{"compound": "initially bare Al(110), then modified (added F: 13.3 per nm²)", "system": "recoil ejection of F from the surface, kick along the outward normal to the F atom, which has 1 F-Al bond to the surface and is outermost, 0.90 nm² cell at 0 K, one trajectory after a recoil of 9.392 eV", "method": "r2SCAN molecular dynamics", "normal kinetic energy of the F atom at 59.7 fs [eV]": 1.72}